First-principles data

MS-PBEl run on CrV2S6 [C2/m] (remark: doubtful: it includes the strain energy of another functional's geometry) finished: formation energy per atom = -0.6 eV/atom
r2SCAN run on perovskite-type BRh3Sm finished: formation energy per atom = -0.6 eV/atom
SevenNet-0 (machine-learned potential) run on La4SiSbSe2 [Imma] finished: formation energy per atom = -1.5 eV/atom
PBEsol+D3(BJ) run on ordered LiMg0.5Hg0.5F3 [P4/mmm] (remark: doubtful: it includes the strain energy of another functional's geometry) finished: formation energy per atom = -2.3 eV/atom